At the r2SCAN level, Ti$_{2}$WAu [No. 123] shows an interband ε2 (3 eV) of 16 and an interband ε2 (5 eV) of 10.
According to r2SCAN, CaMg$_{14}$Si [No. 38] has an interband ε2 (3 eV) of 4.3 and an interband ε2 (5 eV) of 1.1.
At the r2SCAN+rVV10 level, BaCuAl [No. 129] shows an interband ε2 (3 eV) of 8.8 and an interband ε2 (5 eV) of 4.2.
At the r2SCAN level, Th$_{2}$RhB$_{10}$ [No. 55] shows an interband ε2 (3 eV) of 10 and an interband ε2 (5 eV) of 11.
At the r2SCAN level, Rh$_{4}$Zn$_{2}$GaGe [No. 123] shows an interband ε2 (0.5 eV) of 13, an interband ε2 (0.75 eV) of 15, an interband ε2 (1 eV) of 18, an interband ε2 (1.25 eV) of 22, an interband ε2 (1.5 eV) of 21 and an interband ε2 (2 eV) of 18.
At the r2SCAN+rVV10 level, ScZrSb$_{2}$ [No. 141] shows an interband ε2 (3 eV) of 15 and an interband ε2 (5 eV) of 10.
According to r2SCAN, Cu$_{2}$C$_{2}$N$_{3}$H$_{2}$Cl$_{2}$ [No. 74] has an interband ε2 (3 eV) of 0.56 and an interband ε2 (5 eV) of 2.5.
At the r2SCAN level, Y3Pt5Si [Imma] shows an interband ε2 (0.5 eV) of 81, an interband ε2 (0.75 eV) of 50, an interband ε2 (1 eV) of 35, an interband ε2 (1.25 eV) of 27, an interband ε2 (1.5 eV) of 22 and an interband ε2 (2 eV) of 16.
According to r2SCAN, ordered CaGa$_{1.5}$Al$_{0.5}$ [No. 8] has an interband ε2 (0.5 eV) of 26, an interband ε2 (0.75 eV) of 28, an interband ε2 (1 eV) of 28, an interband ε2 (1.25 eV) of 26, an interband ε2 (1.5 eV) of 27 and an interband ε2 (2 eV) of 29.
At the r2SCAN level, PdCuAl$_{3}$ [No. 36] shows an interband ε2 (3 eV) of 18 and an interband ε2 (5 eV) of 6.8.
At the r2SCAN level, TiMoC$_{2}$ [No. 166] shows an interband ε2 (3 eV) of 22 and an interband ε2 (5 eV) of 12.
According to r2SCAN, La$_{2}$Au$_{2}$Al$_{3}$ [No. 12] has an interband ε2 (0.5 eV) of 77, an interband ε2 (0.75 eV) of 56, an interband ε2 (1 eV) of 39, an interband ε2 (1.25 eV) of 33, an interband ε2 (1.5 eV) of 27 and an interband ε2 (2 eV) of 19.
According to r2SCAN, Mn$_{2}$GaSe$_{4}$ [No. 227] has an interband ε2 (3 eV) of 8.4 and an interband ε2 (5 eV) of 7.8.
According to r2SCAN, Ba$_{2}$InSn$_{7}$ [No. 115] has an interband ε2 (3 eV) of 13 and an interband ε2 (5 eV) of 5.2.
At the r2SCAN level, BaAg$_{2}$InGe [No. 44] shows an interband ε2 (0.5 eV) of 18, an interband ε2 (0.75 eV) of 16, an interband ε2 (1 eV) of 14, an interband ε2 (1.25 eV) of 16, an interband ε2 (1.5 eV) of 20 and an interband ε2 (2 eV) of 16.
According to r2SCAN, Nb$_{2}$Rh$_{9}$Ga [No. 123] has an interband ε2 (3 eV) of 29 and an interband ε2 (5 eV) of 7.9.